At the BEEF-vdW on rev-vdW-DF2 geometries level, an ordered monolayer of the phosphonic acid C2H7O3P (R-PO(OH)2 → RPO3H* + ½ H2, R = ethyl) on clean RuAl(110) (3.99 molecules per nm², 1 per cell) (remark: this kind of calculation missed its lab check; r2SCAN+rVV10's magnetism here may be an artefact; such changes were mostly too negative) shows a ΔΦ of -1.06 eV. At the TASK on r²SCAN+rVV10 geometries level, a wurtzite Al0.67Sc0.33N(0001) film sandwiched between two Mo(110) electrodes under short-circuit boundary conditions (8 cation planes thick, ordered alloy with zigzag chains of the rarer cation, bcc Mo strained to fit the film, abrupt single-domain model, with Al in place of all the outermost cations at its top interface, polarized away from the top interface) (remark: not checked against measurements) shows an out-of-plane internal field E_int in the film (positive if parallel to the polarization) of 2.6 MV/cm. According to r²SCAN+rVV10, the reaction N-H* + Sn(iPr)(NMe2)3 → N-Sn(iPr)(NMe2)2* + HNMe2 (first ligand exchange) on (0001) face of β-Si3N4 bearing 6.0 NH2 and 6.0 NH per 100 Å² (1.50 nm² cell) (remark: not checked against measurements; includes a rearrangement after desorption) has a desorption energy of the gas-phase product of -0.39 eV. According to r2SCAN, B migration by the interstitial mechanism in Ni2Si (Pnma) (at the highest saddle for diffusion along [010], B next to 4 Ni and 2 Si) (remark: rough, from a coarse k-mesh) has a relaxation volume of 10.7 Å3. At the ωB97M-V/SMD//B3LYP-D4 level, the first transition state in the aqueous cleavage of the Si-O bond of SiF-O at a corner of the cube Si8O12, whose other corners bear H (a cluster model of SiO2) by HF2⁻ (3 further explicit waters, etchant at 1 mol/L, associative path; at this point: Si-F forms) shows a Si-O WBO (bond to leaving group) of 0.70, an IAO charge on the central Si atom of 1.97 e, a q_IAO(leaving O) of -1.00 e and a Wiberg bond order of the Si–F bond being formed of 0.24. At the binary-encounter-Bethe (BEB) theory on G0W0 levels//ωB97X-D3(BJ) level, gaseous Zn(OMe)2 (name: dimethoxozinc) (remark: not checked against measurements) shows an electron-impact ionization rate constant (Maxwellian EEDF, Te = 2 eV) of 2.5e-16 m³/s, an electron-impact ionization rate constant (Maxwellian EEDF, Te = 3 eV) of 2.1e-15 m³/s, an electron-impact ionization rate constant (Maxwellian EEDF, Te = 5 eV) of 1.4e-14 m³/s and an electron-impact ionization rate constant (Maxwellian EEDF, Te = 10 eV) of 7.6e-14 m³/s. At the r²SCAN+rVV10 level, a top Al atom (originally bonded to 3 O) carrying 3 Cl and 1 en (the surface has 3 H on its O atoms; en = ethylenediamine) on α-Al2O3 (0001), clean surface (1.37 nm² cell) (remark: a state may be metastable) shows a Bader net atomic charge (NAC) of Al of 2.52 e, a total net charge on the ligands (Bader) of -2.52 e, an outward relaxation of the Al atom of 2.08 Å, a shortest Al–surface bond length of 1.85 Å and a number of remaining Al–surface bonds of 1. At the r2SCAN level, the point defect C(i) in m-ZrO2 (net spin 1 μB at charge -1 and 0 μB at charge -2, in a metastable form at charge -2) (remark: one charge is never the lowest (negative U); such values missed their lab check) shows a reorganisation energy λ for q = -1, starting at the q = -2 equilibrium geometry of 1.11 eV, a Huang–Rhys factor S for relaxation in charge state -1 from the geometry of charge state -2 of 25, an effective phonon energy at charge -1, -1/-2 configuration coordinate of 38 meV, a reorganisation energy λ for q = -2, starting at the q = -1 equilibrium geometry of 1.09 eV, a Huang–Rhys factor S for relaxation in charge state -2 from the geometry of charge state -1 of 23 and an effective phonon energy at charge -2, -1/-2 configuration coordinate of 41 meV. At the LAK with a full core hole on r²SCAN geometries level, an O atom (of a hydroxyl; neighbours Ga at 1.86 Å (which has 4 O), Zn at 1.95 Å (4 O); H at 0.973 Å; 0.97 Å from the defect) at interstitial H (charge +1; as a hydroxyl; nearest metals Ga at 2.4 Å, Zn at 2.6 Å, Zn at 2.9 Å, Ga at 3.2 Å and Zn at 3.2 Å) in amorphous gallium-zinc oxide (1:1 Ga:Zn) (1 eV broadening, energy scale calibrated to ZnO's measured peak) (remark: such values missed their lab check; a learned potential made the glass; includes a lasting rearrangement of the glass) shows an O K-edge absorption onset at a cross section of 0.25 Mb of 534.35 eV, an intensity-weighted mean energy of the O K-edge absorption (528–548 eV) of 539.47 eV, an oxygen K-edge absorption peak energy (1st of 2 peaks) of 537.1 eV and an E_peak (O K-edge XAS, 2nd of 2 peaks) of 546.1 eV. According to TASK, interstitial In near the a-SiO2/a-InGaZnO4 interface in structure model 2 (3.7 Å into the amorphous SiO2 from interface 2, bonded to 4 O at charge +3, bonded to 1 O at charge +1) (remark: one site in one model; a metastable level in HSE06; includes a wider rearrangement of the stack; not converged with the cell's size; the same calculation in HSE06 missed its lab check) has a (+2/+1) charge transition level above the VBM of amorphous InGaZnO4 of 1.08 eV. At the DD-PBE0 on HSE06 geometries level, La on Hf's site in HfZrO4 (Pc) (polar orthorhombic phase, Hf and Zr in alternate (001) planes, charge +2, spin 3/2, about C1 symmetry, nucleus: Zr with 7 O at 2.03 to 2.28 Å, 8.26 Å from the atom with the most spin) (remark: a lower, rearranged state exists; the defect's images may have set the spin's place; the isotropic part is numerically unsure by about 3 MHz; the isotropic part lacks core polarization) shows an isotropic hyperfine parameter a for zirconium-91 of -4.69 MHz. At the HSE06 on r²SCAN geometries level, an O atom (bonded to 2 Ga and 1 Zn at 1.88 to 1.93 Å) in amorphous gallium-zinc oxide (2:1 Ga:Zn) (defect-free, quenched sample 7) (remark: such values missed their lab check; a learned potential made the glass) shows a C_Q (e²qQ/h) of ¹⁷O of 5.90 MHz.